Calculated properties

Ga5N2As2Sb (R3m), -1% biaxial strain in the (0001) plane / r2SCAN (remark: without LO-TO splitting) / highest-frequency Γ mode without LO–TO splitting 634 1/cm